Computed values

crystal  space group  method  calculated E_g^dir [eV]
CrNaSe2  R-3m  r2SCAN+rVV10  1.49